Simulation summary

We ran HSE on Sb at the La position (Sb_La) in hexagonal La₂O₃ (overall spin moment 1 μB when the defect charge is +1, 0 μB when it is 0) (remark: one charge is never the lowest (negative U); such values missed their lab check) and found that its 0 K emission peak width (FWHM) for capture of a CBM electron by the +1 charge state is 0.54 eV.
When the complex formed by Mn at the Ga position and Ca at the Ga position (Mn_Ga–Ca_Ga) in α-GaN (overall spin moment 3 μB when the defect charge is 0, 4 μB when it is -1) is calculated with DD-r2SCAN (remark: such values missed their lab check), the 0 K emission peak width (FWHM) for capture of a CBM electron by the 0 charge state is 0.52 eV and the 0 K emission peak width (FWHM) for capture of a VBM hole by the -1 charge state is 0.42 eV.
We ran HSE on B on the N site (B_N) in c-BN (overall spin moment 1 μB when the defect charge is +1, 2 μB when it is 0) (remark: the spin is unsure; such values missed their lab check) and found that its 0 K emission peak width (FWHM) for capture of a CBM electron by the +1 charge state is 0.88 eV.
When the complex formed by Ta at the Hf position and Sn at the Hf position (Ta_Hf–Sn_Hf) in monoclinic HfO₂ in No. 14 (overall spin moment 1 μB when the defect charge is 0, 0 μB when it is -1) is calculated with HISS (remark: one charge is never the lowest (negative U); such values missed their lab check), the 0 K emission peak width (FWHM) for capture of a CBM electron by the 0 charge state is 0.54 eV.
When the complex formed by H in an interstitial position and Cl at the C position (Hᵢ–Cl_C) in 4H-SiC (at the k site of C, total magnetic moment 0 μ_B for q = +2 and 1 μ_B for q = +1) is calculated with DD-r2SCAN (remark: such values missed their lab check), the 0 K emission peak width (FWHM) for capture of a CBM electron by the +2 charge state is 0.27 eV and the 0 K emission peak width (FWHM) for capture of a VBM hole by the +1 charge state is 0.48 eV.
When Sn on Ga's site next to a vacancy of As in zinc-blende GaAs in F-43m (net spin 0 μB at charge 0 and 1 μB at charge -1) is calculated with DD-r2SCAN (remark: the same atoms are lower as another defect; such values missed their lab check), the 0 K emission peak width (FWHM) for capture of a VBM hole by the -1 charge state is 0.11 eV.
We ran HISS on substitutional Pd (Pd_Ge) in α-Ge (overall spin moment 1 μB when the defect charge is -1, 0 μB when it is -2) (remark: the spin is unsure; such values missed their lab check) and found that its 0 K emission peak width (FWHM) for capture of a CBM electron by the -1 charge state is 0.07 eV.
We ran HISS on the complex formed by C at the Si position and B at the Si position (C_Si–B_Si) in β-Si₃N₄ in No. 176 (spin magnetic moments of 2 and 1 μB in charge states +1 and 0, respectively, metastable in charge state 0) (remark: such values missed their lab check) and found that its 0 K emission peak width (FWHM) for capture of a CBM electron by the +1 charge state is 0.72 eV.
When As at the O position (As_O) in m-ZrO₂ (3-fold Zr-coordinated O site, mean distance 2.09 Å, total magnetic moment 0 μB for q = +3 and 1 μB for q = +2, metastable configuration for q = +3) is calculated with r²SCAN (remark: it has rearranged away from the named sites; one charge is never the lowest (negative U); the host also self-traps holes; such values missed their lab check), the 0 K emission peak width (FWHM) for capture of a VBM hole by the +2 charge state is 0.40 eV.
When vanadium at the Ti position in anatase (TiO₂) (overall spin moment 1 μB when the defect charge is +2, 0 μB when it is +1) is calculated with HISS (remark: the same atoms are lower as another defect; such values missed their lab check), the 0 K emission peak width (FWHM) for capture of a CBM electron by the +2 charge state is 0.65 eV.
We ran r²SCAN on H in an interstitial position (Hᵢ) in cubic BAs in No. 216 (overall spin moment 0 μB when the defect charge is +1, 1 μB when it is 0) (remark: such values missed their lab check) and found that its 0 K emission peak width (FWHM) for capture of a CBM electron by the +1 charge state is 0.20 eV.
When W at the Ge position (W_Ge) in rutile GeO₂ (overall spin moment 1 μB when the defect charge is +1, 2 μB when it is 0) is calculated with HSE (remark: such values missed their lab check), the 0 K emission peak width (FWHM) for capture of a VBM hole by the 0 charge state is 0.63 eV.
When the complex formed by Sn at the Si position and Ge at the Si position (Sn_Si–Ge_Si) in alpha-quartz SiO₂ in No. 154 (overall spin moment 1 μB when the defect charge is -1, 0 μB when it is -2) is calculated with r²SCAN (remark: the same atoms are lower as another defect; such values missed their lab check), the 0 K emission peak width (FWHM) for capture of a VBM hole by the -2 charge state is 0.62 eV.
When Os at the Ti position (Os_Ti) in antiferrodistortive TiSrO₃ (overall spin moment 3 μB when the defect charge is +1, 2 μB when it is 0) is calculated with HISS (remark: depends on the cell's size; may include a distortion of the host itself; such values missed their lab check), the 0 K emission peak width (FWHM) for capture of a VBM hole by the 0 charge state is 0.59 eV.
We ran HSE on Si at the Y position (Si_Y) in cubic Y₂O₃ (6-fold O-coordinated Y site, mean distance 2.28 Å, total magnetic moment 1 μB for q = 0 and 0 μB for q = -1, metastable configuration for q = 0) (remark: it has rearranged away from the named sites; one charge is never the lowest (negative U); the host also self-traps holes; such values missed their lab check) and found that its 0 K emission peak width (FWHM) for capture of a VBM hole by the -1 charge state is 0.61 eV.
When Ti at the Hf position (Ti_Hf) in ordered Hf₀.₅Zr₀.₅O₂ in No. 7 (overall spin moment 2 μB when the defect charge is +2, 1 μB when it is +1) is calculated with HISS (remark: the same atoms are lower as another defect; such values missed their lab check), the 0 K emission peak width (FWHM) for capture of a CBM electron by the +2 charge state is 0.58 eV.
When K on Ga's site in beta-Ga2O3 in C2/m (on the Ga site with 6 O neighbours at a mean 2.00 Å, net spin 1 μB at charge +1 and 0 μB at charge 0) is calculated with HSE (remark: the same atoms are lower as another defect; such values missed their lab check), the 0 K emission peak width (FWHM) for capture of a CBM electron by the +1 charge state is 0.58 eV.
We ran DD-r2SCAN on Ru at the Zn position (Ru_Zn) in zincite (ZnO) (spin magnetic moments of 0 and 1 μB in charge states +2 and +1, respectively, metastable in charge state +1) (remark: a lower electronic state was found; such values missed their lab check) and found that its 0 K emission peak width (FWHM) for capture of a VBM hole by the +1 charge state is 0.52 eV.
We ran HISS on the complex formed by H in an interstitial position and Ti at the Al position (Hᵢ–Ti_Al) in wurtzite AlN in No. 186 (spin magnetic moments of 1 and 0 μB in charge states +1 and 0, respectively, metastable in charge state 0) (remark: one charge is never the lowest (negative U); a lower electronic state was found; such values missed their lab check) and found that its 0 K emission peak width (FWHM) for capture of a VBM hole by the 0 charge state is 0.59 eV.
When C at the O position (C_O) in B1 MgO (spin magnetic moments of 1 and 2 μB in charge states +3 and +2, respectively, metastable in charge state +2) is calculated with DD-r2SCAN (remark: it has rearranged away from the named sites; one charge is never the lowest (negative U); such values missed their lab check), the 0 K emission peak width (FWHM) for capture of a CBM electron by the +3 charge state is 0.64 eV and the 0 K emission peak width (FWHM) for capture of a VBM hole by the +2 charge state is 0.65 eV.
We ran HSE on O on the N site (O_N) in Si₂N₂O in No. 36 (spin magnetic moments of 1 and 0 μB in charge states 0 and -1, respectively, metastable in charge state -1) (remark: one charge is never the lowest (negative U); such values missed their lab check) and found that its 0 K emission peak width (FWHM) for capture of a VBM hole by the -1 charge state is 0.70 eV.
When Ga on Al's site next to interstitial H in alpha-Al2O3 in R-3c (net spin 1 μB at charge -2 and 0 μB at charge -3, in a metastable form at charge -3) is calculated with HISS (remark: the pair isn't bound at some charges; such values missed their lab check), the 0 K emission peak width (FWHM) for capture of a VBM hole by the -3 charge state is 0.79 eV.
When Re on Sn's site in rutile SnO2 in P42/mnm (net spin 2 μB at charge +1 and 3 μB at charge 0) is calculated with DD-r2SCAN (remark: such values missed their lab check), the 0 K emission peak width (FWHM) for capture of a VBM hole by the 0 charge state is 0.54 eV.
When substitutional Zr (Zr_C) in diamond (C) (overall spin moment 1 μB when the defect charge is +1, 0 μB when it is 0) is calculated with DD-r2SCAN (remark: such values missed their lab check), the 0 K emission peak width (FWHM) for capture of a CBM electron by the +1 charge state is 0.28 eV.